Simulation summary

EAM (force field) run on Fe4Co5Pt (Cmmm), +0.5% uniaxial strain along [001] finished: total energy per atom referenced to zero strain = 0.157 meV atom⁻¹, uniaxial normal stress (compression negative) = 0.877 GPa
MACE-MPA-0 (machine-learned potential) run on B-phase vanadium dioxide, [010], [100] shear strain component = +4.5% finished: total energy per atom referenced to zero strain = 2.825 meV atom⁻¹, shear stress σ_s = 1.690 GPa